Computed values

When Co3MnGe2 in P-3m1, No. 164 is calculated with phonons alone in PBEsol, with the spins held in order, at 300 K, the resistivity due to electron-phonon scattering at 300 K is 19.55 uOhm cm.
When Sc4AsSe3 in R-3m, No. 166 (spin-orbit: if heavy) is calculated with phonons alone in r2SCAN, at 300 K, the resistivity due to electron-phonon scattering at 300 K is 42.08 uOhm cm and the electron mean free path λ at 300 K (r2SCAN, with any SOC correction) is 4.0 nm.
We ran the Boltzmann equation for a metal (on r2SCAN's electron-phonon coupling, with PBEsol's spin-orbit correction) on ZnOs2Ti3 in P-3m1, No. 164 (spin-orbit: if heavy) and found that its resistivity due to electron-phonon scattering at 300 K is 44.76 uOhm cm, its minimum over directions of the phonon-limited resistivity ρ at 300 K (r2SCAN, with SOC correction if any) is 42.76 uOhm cm, its ratio of worst-direction to best-direction resistivity in r2SCAN, after any SOC correction is 1.15, its electron mean free path λ at 300 K (r2SCAN, with any SOC correction) is 8.4 nm, its Drude relaxation time at 300 K (r2SCAN, with any spin-orbit correction) is 21.6 fs and its ρ(300 K) for 8 nm × 8 nm wire (r2SCAN, SOC-corrected where applicable) is 81.3 uOhm cm.
When Zr2Sc3N4 in C2/m, No. 12 (spin-orbit: if heavy) is calculated with phonons alone in r2SCAN, at 300 K, the resistivity due to electron-phonon scattering at 300 K is 23.26 uOhm cm and the electron mean free path λ at 300 K (r2SCAN, with any SOC correction) is 7.8 nm.